With GFN1-xTB (tight binding), we obtain for In5As4Sb [I-4] a C44 of 16.39 GPa, a νH of 0.389, a HV (empirical estimate) of 1.784 GPa, a speed of sound (longitudinal, polycrystalline) of 3.389 km s⁻¹, a transverse elastic wave velocity in the polycrystal of 1.446 km s⁻¹ and a Debye temperature from elastic constants of 157.9 K.
With DFT (r2SCAN), we obtain for As1 Ga3 In3 P5 [P3m1] a hole effective mass (harmonic mean over directions) of 0.223 m_0.